Q: What does r2SCAN on r2SCAN+rVV10 geometries give for 2H-WSe$_2$ (space group P63/mmc) with Br replacing 1.56% of the Se atoms (5.0×10²⁰ cm⁻³) (bulk layered material, ordered neutral dopants, lattice constants fixed at pristine r2SCAN+rVV10 values, SOC neglected) (remark: not checked against measurements)?
A: The ΔE$_V$ on doping (host-core aligned) is -0.022 eV, the remaining spectral weight at the top of the valence band is 99 %, the proportion of the VBM wavefunction residing on Br is 0.1 %, the conduction-band shift ΔE$_c$ relative to the undoped crystal, aligned at the host cores is -0.069 eV, the fraction of spectral weight preserved at the conduction band edge is 92 % and the fraction of the conduction band edge state on bromine is 2.4 %.

Q: What does RPBE//rev-vdW-DF2 give for the reaction Rh(acac)(cod)* → Rh(cyclo[CCH2CH2CHCHCH2CH2CH])(acac)* + H* on Rh(211) precovered with 5.6 Al per nm² (1.78 nm² cell, acac: acetylacetonate, cod: 1,5-cyclooctadiene)?
A: The transition-state energy relative to the gas-phase reactant is 0.12 eV.

Q: What does LAK on r2SCAN geometries give for an O atom (of a hydroxyl; neighbours Zn at 2.03 Å (which has 4 O), Zn at 2.12 Å (5 O), In at 2.14 Å (5 O); H at 0.995 Å; 1.0 Å from the defect) at interstitial H (charge +1; as a hydroxyl; nearest metals Zn at 2.4 Å, Zn at 2.4 Å, Zn at 2.4 Å, Zn at 2.6 Å and In at 2.7 Å) in amorphous In-Ga-Zn-O (In:Ga:Zn = 1:1:4) (remark: such values missed their lab check; a learned potential made the glass; includes a lasting rearrangement of the glass)?
A: The ¹⁷O quadrupole coupling constant (C_Q) is -4.91 MHz and the asymmetry parameter η of the electric field gradient tensor is 0.64.

Q: What does BEEF-vdW on rev-vdW-DF2 geometries give for an ordered monolayer of the amine C6H7N (R-NH2 → RNH2*, R = phenyl) on unmodified ZrO$_2$(001) in the monoclinic phase (molecular coverage 2.48 nm⁻², 2 per periodic cell) (remark: not checked against measurements; the surface may rebuild to a lower form; includes a rearrangement of the surface)?
A: The energy change per molecule on reaction of the gas with the uncoated surface (negative if energy is released) is -1.18 eV.

Q: What does optB88-vdW//rev-vdW-DF2 give for N$_2$O* → N$_2$* + O* on Cp-precovered Ir(111) (1.9 Cp/nm²) (lateral cell area: 1.61 nm²) (remark: the same calculation in rev-vdW-DF2 missed its lab check on clean surfaces' barriers; the layer has a lower arrangement that the search missed; counts from the reactant's rearranged layer; the top may be too high, as its layer is in a higher form than the reactant's; the clean surface's cell may differ in width)?
A: The E$_{TS}$(covered) − E$_{TS}$(clean), both relative to the gas phase is -0.23 eV.

Q: What does HSE06-D3(BJ)//r2SCAN+rVV10 give for the reaction Zr(OCH3)2* + 2 F* → Zr vacancy + ZrF2(OCH3)2(g) at a top Zr atom (originally bonded to 6 F; already out on the surface, 6.4 Å from its lattice site) on fluorinated (-111)-oriented slab of monoclinic ZrO$_2$ with 18.0 × 10¹⁴ fluorine atoms per cm² (with surface reconstruction, 1.33 nm² surface cell) (remark: not checked against measurements; includes a rearrangement of the surface; the surface has many rebuilt forms, and lower ones may exist; the surface is metastable, as it has a lower form)?
A: The energy cost of releasing the etch product from the surface into the gas phase is 2.95 eV.

Q: What does r2SCAN+rVV10 give for the band of the Si-O stretch of OH bonded to Si (mixed with the motion of the slab's own bonds; the higher in wavenumber of 2 such; one mode per cell) at the reacting site after the step Ge-O-H* + HfCl4 → Ge-O-HfCl3* + HCl (earlier: GeCl4 binds at O-H and loses Cl as HCl, then H2O replaces the grafted group's Cl with OH, releasing HCl (three times)) on α-cristobalite SiO2(101) with 4.9 single silanols per nm² (1.6 nm² cell) (remark: the product may have lower forms)?
A: The mean bond length ⟨r⟩ of the stretching bonds is 1.613 Å, the longitudinal Cartesian force constant between the bonded atoms is 29.5 eV/Å² and the share of the assigned vibration in the band is 77 %.

Q: What does PW6B95-D3(BJ)//ωB97X-D3(BJ) give for the product complex of the gas-phase silylation WH2Cp2 + Si2Cl6 → WH(SiCl3)Cp2 + SiHCl3 (in the singlet electronic state) (remark: not checked against measurements)?
A: The relative enthalpy ΔH at 298 K (isolated reactants taken as zero) is -117.9 kJ mol⁻¹.

Q: What does r2SCAN on HSE06 geometries give for vanadium (V, which isn't a vacancy) on Si's site next to interstitial H in 4H-SiC [P63mc] (4H polytype, charge -1, spin 1/2, on the hexagonal site of Si, about Cs symmetry, nucleus: Si with 4 C at 1.87 to 1.92 Å and 1 H at 1.92 Å, 2.98 Å from the atom with the most spin, mean of 2 alike)?
A: The Voronoi spin population of the atom is 0.009 electrons.

Task: estimate the HSE06 result for In_Hf point defect close to the interface of amorphous HfO$_2$ on amorphous InGaZn$_4$O$_7$ (a-HfO$_2$ side, 2.0 Å from interface 2, site with 8 O nearest neighbors) (remark: one site in one model; this method missed its lab check).
Answer: 17O isotropic hyperfine interaction at the main spin-bearing atom, charge state 0 -45.7 MHz

Task: estimate the TASK result for N_O near the interface of the SiO$_2$-capped polar faces of GaN (d = 2.0 Å into a-SiO$_2$ from interface 2 (GaN N face (000-1) / SiO$_2$), site bonded to 1×Ga + 1×Si) (remark: one site in one model; the same calculation in HSE06 missed its lab check).
Answer: U_eff (q = +1) 0.50 eV and U_eff (q = 0) 0.93 eV

Q: What does HISS give for the C$_\text{O}$–Vac$_\text{O}$ center in monoclinic hafnium oxide [P2$_1$/c, no. 14] (first O site 4-coordinate by Hf, mean 2.20 Å, second O site 3-coordinate by Hf, mean 2.08 Å, spin-only moments 1 μB (charge -1) and 0 μB (charge -2), charge -2 in a higher-lying local minimum)?
A: The generalised configuration coordinate offset ΔQ between the -1 and -2 charge states is 3.34 amu^½ Å and the ΔR$_{max}$ between charge states -1 and -2 is 0.15 Å.

Q: What does r2SCAN + harmonic transition-state theory give for a Si dangling bond (backed by two C and one O) near the interface of SiO2 on 3C-SiC(001) (0.8 Å into the 3C-SiC from interface 1, total charge 0, reaction: Si• + H2O → Si-OH + H) (remark: one path at one site in one model; the bonds that change differ from those named; a higher saddle may be missing; more than one step, with one saddle converged; the products have a lower arrangement; only H's modes are counted; no tunnelling; not checked against measurements)?
A: The H/D KIE for the reverse step at 125 °C is 1.4 and the H/D KIE for the reverse step at 400 °C is 1.4.

Q: What does LAK with a full core hole on r2SCAN geometries give for an O atom (neighbours Ga at 1.85 Å (which has 4 O), Ga at 1.87 Å (4 O), Ga at 1.91 Å (5 O); 2.41 Å from the defect) at an O vacancy (charge +2; the missing O was bonded to 1 In and 3 Ga; nearest metals Ga at 2.1 Å, Ga at 2.2 Å, Ga at 2.3 Å, In at 2.5 Å and Ga at 3.1 Å) in amorphous In-Ga-Zn-O (In:Ga:Zn = 1:4:1) (1 eV smearing, energy calibration from the experimental ZnO peak position) (remark: not checked against measurements; a learned potential made the glass; includes a lasting rearrangement of the glass)?
A: The cross section at the 1st of 2 maxima in the O K-edge NEXAFS spectrum is 1.12 Mb and the maximum cross-section σ$_{max}$ of O K-edge absorption peak 2 of 2 is 0.94 Mb.

Task: estimate the DD-PBE0 on HSE06 geometries result for N on O's site next to S on O's site in beta-Ga2O3 [C2/m] (charge 0, spin 1/2, on the O site with 3 Ga at a mean 1.91 Å and the O site with 3 Ga at a mean 1.87 Å, about C1 symmetry) (remark: this charge is never the stable one).
Answer: total spin population on the Ga atoms -0.01 electrons, total spin population on the N atoms 0.87 electrons, total spin population on the O atoms 0.12 electrons and total spin population on the S atoms 0.02 electrons

Q: What does PBEsol ΔSCF on HSE06 geometries give for an added F atom (bonded to 1 Ga at 1.92 Å and 1 Al at 1.97 Å with an angle of 92°; 0.2 Å into the amorphous Al2O3 from the interface at the Ga face (0001) of GaN) at an N vacancy with added 2 F (charge +1; 1.1 Å into the GaN from the interface at the Ga face (0001) of GaN) in a stack of (0001) GaN capped with Al$_2$O$_3$ (remark: atoms' shifts narrowly missed their lab check; one small model of the interface; the glass has partly ordered; includes a wider rearrangement of the stack)?
A: The F 1s BE referenced to the GaN VBM (calibrated to a single experimental peak) is 684.84 eV.

Task: estimate the r2SCAN result for an O atom (bonded to 1 Ga and 2 Zn; 3.07 Å from the defect) at interstitial H (charge +1; as a hydroxyl; nearest metals Ga at 2.3 Å, Zn at 2.3 Å, Ga at 2.6 Å, Ga at 2.7 Å and Ga at 2.8 Å) in gallium zinc oxide (amorphous, 5 Ga per 1 Zn) (remark: not checked against measurements; a learned potential made the glass; includes a lasting rearrangement of the glass; without the cell's charged background, about 0.2 eV higher per unit of positive charge; with the core hole its sign may differ).
Answer: O 1s binding energy shift in the initial-state approximation, relative to the O mean in the pristine film -0.48 eV and defect-induced initial-state shift in the O 1s binding energy of the same atom 0.08 eV

Task: estimate the rev-vdW-DF2 result for scission of surface-bound Zn(C$_2$H$_5$)$_2$ into surface-bound Zn(C$_2$H$_5$) and C$_2$H$_5$ on Pt(111) (remark: this method missed its lab check; it probably has a faster way to split; the saddle is mainly another motion than the bond's breaking).
Answer: activation energy (E$_a$) relative to the adsorbed reactant state 0.02 eV and transition-state energy relative to the gas-phase reactant -1.55 eV

Q: What does DD-r2SCAN give for the Mg$_\text{Al}$–Y$_\text{Al}$ center in 2H-aluminum nitride (ground-state configuration in each charge state) (remark: not checked against measurements)?
A: The lowest principal elastic dipole moment at charge -1 and E$_F$ = E$_v$ (positive sign: defect expands the lattice) is 11.0 eV, the elastic dipole tensor, middle principal component, q = -1, E$_F$ at VBM, positive if the defect expands the lattice is 30.8 eV and the elastic dipole tensor, max. principal value (q = -1, E$_F$ at VBM, > 0 for expansion) is 32.1 eV.

Task: estimate the binary-encounter-Bethe (BEB) theory on G0W0 levels//ωB97X-D3(BJ) result for gaseous PFBr (name: bromofluorophosphorus) (remark: not checked against measurements).
Answer: total electron-impact ionization cross section Q$_{ion}$(10 eV) 0.104 Å², total electron-impact ionization cross section Q$_{ion}$(12 eV) 0.396 Å², total electron-impact ionization cross section Q$_{ion}$(15 eV) 1.58 Å², total electron-impact ionization cross section Q$_{ion}$(20 eV) 3.45 Å², total electron-impact ionization cross section Q$_{ion}$(30 eV) 6.07 Å² and total electron-impact ionization cross section Q$_{ion}$(50 eV) 8.08 Å²

Task: estimate the binary-encounter-Bethe (BEB) theory on G0W0 levels//ωB97X-D3(BJ) result for gaseous Be(OH) (name: hydroxoberyllium) (remark: not checked against measurements).
Answer: electron energy at the ionization cross section maximum 70 eV

Q: What does r2SCAN + T-matrix and Boltzmann transport give for B$_\text{i}$ in zinc blende gallium phosphide [F-43m, no. 216] (q = +1, defect density 1×10²⁰ cm⁻³, without phonon-carrier scattering) (remark: this method missed its lab check on dopants that give free carriers; the defect's scattering is probably a little low)?
A: The LTC at room temperature with the defect modelled as massless and altering only the interatomic force constants is 29.3 W m-1 K-1.

Q: What does LAK on r2SCAN geometries give for an O atom (neighbours Ga at 1.87 Å (which has 5 O), In at 2.04 Å (4 O), In at 2.07 Å (6 O); 2.73 Å from the defect) at interstitial H (charge -1; as H on metal; nearest metals Ga at 1.6 Å, In at 2.0 Å, In at 3.3 Å, Ga at 3.4 Å and Ga at 3.5 Å) in indium gallium oxide (amorphous, 1 In per 5 Ga) (remark: such values missed their lab check; a learned potential made the glass; usually not the lowest form at this charge)?
A: The ¹⁷O quadrupole coupling constant (C_Q) is 5.68 MHz and the asymmetry parameter η of the electric field gradient tensor is 0.28.

Q: What does r2SCAN ΔSCF on r2SCAN+rVV10 geometries give for a surface O atom (bonded to 2 Al, and to Sb of the adsorbate; accepting an H bond from O; level with the adsorbate-free surface's top heavy atom) beside the adsorbed product of the step O-H* + Sb(OEt)3 → O-Sb(OEt)2* + EtOH on hydroxylated α-Al$_2$O$_3$ (0001) facet with bridge-bonded OH at a surface concentration of 15.3/nm² (coverage 0.73 × 10¹⁴ cm⁻²) (remark: its lab check passed, but had no case like this; the product may have lower forms; less sure, as electrons probably drifted into a level that the hole pulls down)?
A: The O 1s BE (vs. E$_{vac}$ of the adsorbate-free surface, one-point calibration to experiment) is 534.45 eV, the ΔBE(O 1s) vs. the substrate peak is 0.20 eV and the final-state term of ΔE$_B$(O 1s) relative to the substrate peak is -0.19 eV.

Q: What does rev-vdW-DF2 give for the reaction SiH3Cl* → SiH2Cl* + H* on Si-terminated NbSi2(10-12) precovered with 5.2 I per nm² (1.53 nm² cell) (remark: this method missed its lab check on clean surfaces' barriers; the saddle has no imaginary mode on a rigid slab; the layer rearranges into a higher form than its reference, and a lower one may exist; getting through the layer probably has a higher barrier; it binds differently on the clean surface)?
A: The E$_{TS}$(covered) − E$_{TS}$(clean), both relative to the gas phase is 0.66 eV.

Q: What does r2SCAN give for CdSe (cadmium selenide) [F-43m, no. 216] (under [100] uniaxial tensile stress) (remark: past the first instability in r2SCAN)?
A: The volumetric strain at a tensile strain of 27.5% is 5.3 %, the volumetric strain at a tensile strain of 30% is 6.1 %, the volumetric strain at a tensile strain of 32.5% is 7.0 %, the volumetric strain at a tensile strain of 35% is 8.0 %, the volumetric strain at a tensile strain of 37.5% is 9.0 % and the volumetric strain at a tensile strain of 40% is 10.0 %.

Q: What does harmonic transition-state theory on RPBE//rev-vdW-DF2 give for the splitting of surface-bound Ta(CH$_3$OH)(CH$_3$O)$_2$N into surface-bound Ta(CH$_3$O)$_2$N and CH$_3$OH on the nitrogen-terminated (10-11) face of the epsilon phase of TaN (remark: the barrier may be too low, as DFT didn't follow the whole path)?
A: The log10(k$_f$/s⁻¹) at 200 °C is 12.1, the log10(k$_f$/s⁻¹) at 300 °C is 12.3, the log10(k$_f$/s⁻¹) at 400 °C is 12.4 and the lg(k$_{rev}$/s⁻¹) at 300 °C, site-normalised, unit coverages is 5.6.

Q: What does r2SCAN+rVV10 give for NaCl-type GaN with 16.7% Mg and 8.33% Ta substitution on the cation sublattice (0 GPa, Ga$_{36}$Mg$_8$Ta$_4$N$_{48}$ quasirandom supercell, single configuration) (remark: this method missed its lab check)?
A: The ΔE vs. wurtzite (B4) is 540.6 meV per formula unit.

Task: estimate the rev-vdW-DF2 result for the reaction Ni(tmeda)Cl2* → Ni(CH3N(CH2)CH2CH2N(CH3)CH3)Cl2* + H* on Al/Ni-terminated NiAl(110) precovered with 5.5 C2H5 per nm² (1.64 nm² cell, tmeda: tetramethylethylenediamine) (remark: the layer has a lower arrangement that the search missed; the search may have missed a lower arrangement of the layer; the barrier may be too low, as DFT didn't follow the whole path).
Answer: d(C–H) at the transition state for the bond being cleaved 1.65 Å, transition-state imaginary-mode wavenumber with immobile slab atoms, sign dropped 601 cm-1, net charge on the adsorbate at the saddle point (Bader partitioning) -0.63 e and change in forward activation energy on including zero-point energy -0.17 eV

Task: estimate the r2SCAN molecular dynamics result for the recoil ejection of Hf from the surface of bare HfN(100) surface (Hf atom 0.14 Å below the topmost atom, with 5 Hf-N bonds to the surface, recoil along the outward surface normal, 0.82 nm² cell, 0 K) (remark: not checked against measurements; from the kinematics of one elastic head-on hit from behind, so not a sputtering threshold).
Answer: He ion energy at which the maximum energy transfer equals the threshold recoil energy 117 eV, Ne ion energy at which the maximum energy transfer equals the threshold recoil energy 27.4 eV, Ar ion energy at which the maximum energy transfer equals the threshold recoil energy 16.7 eV, Kr ion energy at which the maximum energy transfer equals the threshold recoil energy 11.5 eV, Xe ion energy at which the maximum energy transfer equals the threshold recoil energy 10.2 eV and threshold electron energy for knock-on ejection 535 keV

Q: What does r2SCAN give for beryllium diffusing by the vacancy mechanism in Ta$_2$C (tantalum hemicarbide) [P-3m1, no. 164] (Ta-site species + V_Ta pair, chemical-potential range cut off by elemental precipitation or spontaneous vacancies, stability against other compounds not imposed) (remark: this method missed its lab check; diffusion in real samples may be far faster)?
A: The activation energy for diffusion including vacancy formation in the tantalum-rich limit is 7.88 eV and the activation energy for diffusion including vacancy formation in the carbon-rich limit is 6.78 eV.

Task: estimate the r2SCAN+rVV10 result for gadolinium-doped Hf$_{0.75}$Zr$_{0.25}$O$_2$, antipolar orthorhombic phase (Pbca), 12.5% of cation sites doped, 3.12% of oxygen sites vacant as compensation (0 GPa, Hf$_{21}$Zr$_7$Gd$_4$O$_{62}$ quasirandom supercell, single configuration) (remark: not checked against measurements).
Answer: energy relative to the polar orthorhombic Pca2_1 phase -2.3 meV per formula unit